Computed values

| Compound | Space group | System | Method | Remark | Result |
|---|---|---|---|---|---|
| CdI2-type RhTe2 | - | - | LDA | - | average DOS within approximately ±0.2 eV of the Fermi level 0.533 states/eV per atom; average Fermi velocity 6.533 10⁵ m/s |
| AcH2 | Fm-3m, cubic | (111) surface, slab thickness = 16.9 Å | r²SCAN+rVV10 | - | average DOS within approximately ±0.2 eV of the Fermi level 0.229 states/eV per atom |
| WVSi4 | C2/m, monoclinic | (110) surface, slab thickness = 8.8 Å | r2SCAN | - | average DOS within approximately ±0.2 eV of the Fermi level 0.529 states/eV per atom |
| PbSi2Ge3 | Imm2, orthorhombic | (010) surface, slab thickness = 6.1 Å | PBE | - | average DOS within approximately ±0.2 eV of the Fermi level 0.269 states/eV per atom |
| Sn4Pt | Ccce, orthorhombic | (110) surface, slab thickness = 11.2 Å | r2SCAN | - | average DOS within approximately ±0.2 eV of the Fermi level 0.378 states/eV per atom |
| orthorhombic PtSi | Pnma, orthorhombic | (100) surface, slab thickness = 8.4 Å | PBE | - | average DOS within approximately ±0.2 eV of the Fermi level 0.357 states/eV per atom |
| rocksalt InN | - | (001) surface, slab thickness = 11.8 Å | rSCAN | doubtful | average DOS within approximately ±0.2 eV of the Fermi level 0.042 states/eV per atom |
| NbSiC2 | P63mc | (10-10) surface, 5.5 Å film | r2SCAN | - | average DOS within approximately ±0.2 eV of the Fermi level 0.429 states/eV per atom |